compound & space group & method & result \\
\hline
Gd$_2$C$_3$N$_6$ & R-3c, no. 167 & r²SCAN & N 2p electron count per atom (filled states) 3.9; band center ε_2p − E$_{VBM}$ of occupied N states -2.85 eV \\
Pd$_3$La$_2$Ca & P4/mmm, no. 123 & r²SCAN & La 5d electron count per atom (filled states) 2.1; occupied La 5d band centre relative to E$_F$ -2.46 eV; La 4f electron count per atom (filled states) 0.2; occupied La 4f band centre relative to E$_F$ -2.34 eV; Pd 4d electron count per atom (filled states) 9.3; occupied Pd 4d band centre relative to E$_F$ -3.20 eV \\
GaPt$_6$Y$_2$B & R-3m, no. 166 & r²SCAN & Y 4d electron count per atom (filled states) 1.9; occupied Y 4d band centre relative to E$_F$ -3.21 eV; Pt 5d electron count per atom (filled states) 8.9; occupied Pt 5d band centre relative to E$_F$ -3.68 eV; Ga 4s electron count per atom (filled states) 1.1; occupied Ga 4s band centre relative to E$_F$ -8.05 eV \\
Ti5Ga2Sb & I4/mcm & r²SCAN & Sb 5s electron count per atom (filled states) 1.5; occupied Sb 5s band centre relative to E$_F$ -10.54 eV; Sb 5p electron count per atom (filled states) 3.8; occupied Sb 5p band centre relative to E$_F$ -3.86 eV \\
ScPbCsI$_6$ & P312, no. 149 & r2SCAN+rVV10 & I 5p electron count per atom (filled states) 5.4; band center ε_5p − E$_{VBM}$ of occupied I states -1.34 eV \\
Cu$_3$CoY$_4$ & Pmm2, no. 25 & r²SCAN & Y 4d electron count per atom (filled states) 2.2; occupied Y 4d band centre relative to E$_F$ -1.83 eV; Co 3d electron count per atom (filled states) 7.9; occupied Co 3d band centre relative to E$_F$ -1.74 eV; Cu 3d electron count per atom (filled states) 9.7; occupied Cu 3d band centre relative to E$_F$ -3.38 eV \\
Ga$_3$AuLa$_3$ & C2/m, no. 12 & r²SCAN & Ga 4s electron count per atom (filled states) 1.2; occupied Ga 4s band centre relative to E$_F$ -6.02 eV; Ga 4p electron count per atom (filled states) 2.2; occupied Ga 4p band centre relative to E$_F$ -1.69 eV \\
C$_{10}$H$_{10}$F$_6$O & P-1, no. 2 & r2SCAN+rVV10 & C 2p electron count per atom (filled states) 2.6; band center ε_2p − E$_{VBM}$ of occupied C states -4.90 eV; H 1s electron count per atom (filled states) 0.7; band center ε_1s − E$_{VBM}$ of occupied H states -4.44 eV; O 2p electron count per atom (filled states) 4.6; band center ε_2p − E$_{VBM}$ of occupied O states -3.11 eV \\